A Zn atom (neighbours O at 1.99, 2.04, 2.04, 2.10 and 2.25 Å; nearest metal Zn at 2.83 Å; 3.84 Å from the defect) at an O vacancy (charge +1; the missing O was bonded to 1 In, 1 Ga and 2 Zn; nearest metals Zn at 1.6 Å, Ga at 1.9 Å, Zn at 2.3 Å, In at 3.0 Å and Ga at 3.2 Å) in amorphous InGaZnO4 was studied in LAK on r2SCAN geometries (remark: a learned potential made the glass; the structure isn't a minimum in HSE06; this form is never the stable one in HSE06), where its s-channel spin population in the atom's projector augmented-wave sphere equals 0.003 electrons, its p-electron spin moment of the atom within its PAW sphere equals 0.002 electrons and its d contribution to the atomic spin moment inside the PAW sphere equals 0.001 electrons.